First-principles data

Compound	Symmetry	System	Theory	Remark	Result
B-doped wurtzite AlN with B on 8.33% of cation sites	-	film orientation (0001), -1% biaxial strain, single quasi-random Al$_{44}$B$_4$N$_{48}$ supercell, mono-domain	r2SCAN	not checked against measurements	33 component of the piezoelectric stress tensor e 1.10 C m⁻²; 31 component of the piezoelectric stress tensor e -0.58 C m⁻²; 15 component of the piezoelectric stress tensor e -0.31 C m⁻²; e$_{31}$,eff of a substrate-clamped thin film -0.87 C m⁻²
Rh	Fm-3m	Co on Rh's site	PBEsol	this method missed its lab check	diagonal component of the isotropic elastic dipole tensor, P$_{11}$ = P$_{22}$ = P$_{33}$ (positive for lattice expansion) -4.5 eV
amorphous InGaZnO4	-	Zn atom (neighbours O at 1.97, 1.97, 1.97 and 1.99 Å; nearest metal Ga at 2.95 Å; 2.4 Å from the defect) at interstitial H (charge +1; as a hydroxyl; nearest metals Ga at 2.3 Å, Zn at 2.4 Å, Zn at 2.6 Å, In at 2.8 Å and In at 2.8 Å)	r2SCAN	not checked against measurements; a learned potential made the glass; includes a lasting rearrangement of the glass; without the cell's charged background, about 0.2 eV higher per unit of positive charge; with the core hole its sign may differ	initial-state Zn 1s core-level binding energy shift relative to the Zn average in the defect-free film -0.14 eV; defect-induced initial-state shift in the Zn 1s binding energy of the same atom -0.88 eV
TaC	Fm-3m	Li migration by the vacancy mechanism, on Ta's site, paired with a vacancy of Ta	optB86b-vdW on r²SCAN geometries	the same calculation in r2SCAN missed its lab check; the lowest pair isn't fully relaxed; may not be converged with the cell's size	activation energy of diffusion at a fixed vacancy concentration 4.94 eV
gaseous ScOBr	-	name: bromooxoscandium	ωB97M-V without VV10//ωB97X-D3(BJ)	-	dipole moment μ 5.63 D
tetragonal rutile tin(IV) oxide	-	Zn incorporated on the Sn sublattice, defects of charge -2 at 1×10²⁰ cm⁻³, no scattering by free electrons or holes, mean over crystal directions	HSE06 (partly with r²SCAN force constants) + T-matrix and Boltzmann transport	the same calculation in r2SCAN missed its lab check on dopants that give free carriers; the defect's scattering is probably a little low; the change in the bonds probably reaches beyond the atoms calculated	κ$_{lat}$ at 300 K with boundary scattering (L = 20 nm) 10.9 W m⁻¹ K⁻¹; κ$_{lat}$ at 300 K with boundary scattering (L = 100 nm) 20.0 W m⁻¹ K⁻¹; κ$_{lat}$ at 300 K with boundary scattering (L = 1000 nm) 31.4 W m⁻¹ K⁻¹
Ni(iPr-dad)2 adsorbed on Ni/Si-terminated NiSi(111) precovered with 13.0 Si per nm²	-	1.54 nm² cell, iPr-dad: 1,4-diisopropyl-1,4-diazabutadiene	RPBE//rev-vdW-DF2	the same calculation in rev-vdW-DF2 missed its lab check on clean surfaces; the search may have missed a lower arrangement of the layer	adsorption energy (negative values indicate binding) 0.58 eV
reaction Co(CH3CH(CH2)CH3)(tmeda)Cl* → Co(tmeda)Cl* + CH3CH(CH2)CH3* on Al/Co-terminated CoAl(110)	-	tmeda: tetramethylethylenediamine	optB88-vdW//rev-vdW-DF2	the same calculation in rev-vdW-DF2 missed its lab check; a bond is so stretched that an adsorbate may be little more than its pieces; the barrier may be far too high, as the path may not begin at the reactant's lowest pose	activation barrier relative to the adsorbed reactant 0.71 eV
gaseous GeCl2	-	name: germanium dichloride	ωB97M-V//ωB97X-D3(BJ)	-	first vertical ionization energy 10.46 eV
gas-phase ligand exchange Ru(dmpd)2 + AlH3 → RuH(dmpd) + AlH2(dmpd)	-	dmpd: 2,4-dimethylpentadienyl	ωB97X-D3(BJ)	-	interatomic distance R(Ru-H) of the newly created bond in the first product 1.64 Å; BO_Mayer(Ru–H) of the new bond in product 1 0.88; partial atomic charge (Hirshfeld) on Ru in product 1 0.33 e; Al-C bond length in the second product (bond formed by the reaction) 2.00 Å; Al–C Mayer bond order in the second product (new bond) 1.53; Hirshfeld charge on Al in the second product 0.34 e
aqueous conversion of [Co(NH2OH)2(H2O)4]²⁺ (octahedral, quartet, ligand bound by 1 O on N and 1 amine N, protonated at O on N and amine N) to [Co(NH2OH)2(H2O)3]²⁺ (square pyramidal, quartet, ligand bound by 1 O on N and 1 amine N, protonated at O on N and amine N)	-	balanced by liquid water; ligand, in any protonation state: hydroxylamine	LC-ωPBE-D3(BJ)/SMD//B3LYP-D4 with no outer waters	not checked against measurements	standard Gibbs energy change at 25 °C 20.4 kJ mol⁻¹
α-Al2O3	R-3c	interstitial C	DD-RSH-CAM	-	nearest-neighbour C–O distance, charge state +4 1.27 Å; nearest-neighbour C–O distance, charge state +2 1.44 Å; nearest-neighbour C–O distance, charge state 0 1.28 Å; nearest-neighbour C–O distance, charge state -1 1.36 Å; nearest-neighbour C–O distance, charge state -2 1.48 Å
the gas-phase addition MoO2F2 + HI → MoO(OH)F2I	-	-	ωB97X-D3(BJ)	-	change in entropy from reactants to products at 298 K and 1 bar -131.7 J/(mol K); zero-point energy correction to the reaction enthalpy 15.0 kJ mol⁻¹
In$_2$O$_3$ in the amorphous phase	-	O atom (bonded to 3 In at 2.06 to 2.17 Å), pristine, quenched model 4	LAK on r²SCAN geometries	such values missed their lab check; a learned potential made the glass	¹⁷O quadrupolar coupling constant C_Q 3.36 MHz
wurtzite AlN with Er on 50% of the cation sites	-	stress-free, one quasi-random Al24Er24N48 cell, single domain	r2SCAN	not checked against measurements	stiffness coefficient C11 219 GPa; stiffness coefficient C12 128 GPa; stiffness coefficient C13 119 GPa; stiffness coefficient C33 176 GPa; stiffness coefficient C44 80 GPa
the gas-phase dissociative electron attachment e⁻ + PPhCl2 → PPhCl + Cl⁻	-	-	PBE0-D3(BJ)//ωB97X-D3(BJ)	not checked against measurements	thermodynamic energy threshold E$_{thr}$ at 0 K -0.29 eV
AlMe2(OiPr) adsorbed on Si(110), with one H on each top Si atom	-	undissociated, 0.80 molecules/nm²	r²SCAN+rVV10	not checked against measurements; counts from the monomer, though the vapour can be largely dimers	E$_{ads}$ (negative for stable adsorption) -0.54 eV
gaseous ReO3(NH2)	-	name: amidotrioxorhenium	binary-encounter-Bethe (BEB) theory on Hartree-Fock orbitals with an ωB97M-V threshold	not checked against measurements; Hartree-Fock's electronic state may differ from DFT's	total electron impact ionisation cross-section at 12 eV 0.0601 Å²; total electron impact ionisation cross-section at 15 eV 0.471 Å²; total electron impact ionisation cross-section at 20 eV 2.00 Å²; total electron impact ionisation cross-section at 30 eV 5.08 Å²; total electron impact ionisation cross-section at 50 eV 8.15 Å²; total electron impact ionisation cross-section at 70 eV 9.25 Å²
Pt2Al3	P-3m1	off-center O on Pt's site	r²SCAN + defect scattering theory	not checked against measurements	Tr(Δρ$_0$)/(3c) (c → 0) 26.6 μΩ cm per at.%; dilute-limit defect resistivity per at.% for current along a 21.2 μΩ cm per at.%; out-of-plane (c-axis) residual resistivity per at.%, dilute limit 37.3 μΩ cm per at.%
one Sr atom on free-standing monolayer 1H-TaS2 with one Ta vacancy	-	-	RPBE on rev-vdW-DF2 geometries	not checked against measurements; a trap on the path costs more to leave; the highest hop lies on one face, not in the crossing	trans-sheet penetration energy barrier measured from the as-landed position 1.05 eV
heavily doped GaAs (F-43m) with 1.56% substitution of As by C ([C] = 3.4×10²⁰ cm⁻³)	-	regularly spaced neutral dopants, constrained to the pristine r2SCAN cell, no SO coupling	LAK on r²SCAN geometries	not checked against measurements	doping-induced shift of the lowest level of the split conduction band edge -0.088 eV; spectral weight of the lowest level of the split conduction band edge 85 %; energy shift on doping of the second-lowest component of the split conduction band minimum 0.226 eV; spectral weight of the second-lowest sublevel of the split CBM 11 %
AlH2(Me-amd) adsorbed on Ru(0001)	-	Me-amd: N,N'-dimethylacetamidinate	RPBE//rev-vdW-DF2	the same calculation in rev-vdW-DF2 missed its lab check; some starts fell apart, so it may be short-lived	adsorption energy (negative values indicate binding) -2.63 eV; formation energy w.r.t. Al(s) + CH$_4$(g) + NH$_3$(g) + H$_2$(g) 2.36 eV
the gas-phase ligand exchange CuCl + SiH(CH3)3 → CuH + SiCl(CH3)3	-	-	PBE0-D3(BJ)//ωB97X-D3(BJ)	not checked against measurements	ΔH$_r$(T = 298 K) 2.9 kJ mol⁻¹
MgO	Fm-3m	P on O's site, in its lowest form at each charge	HSE06	the supercell may bias an open shell's anisotropy; not checked against measurements	lowest diagonal component of the elastic dipole tensor in its principal axes, for charge state +1 and a Fermi level at the valence band edge (positive if it swells the crystal) 16.3 eV; intermediate principal double-force moment of the defect (elastic dipole, positive = expansive), charge +1, Fermi level at the top of the valence band 16.3 eV; most positive principal value of the elastic dipole tensor for charge state +1, Fermi level pinned at the VBM (positive for an expansive defect) 26.2 eV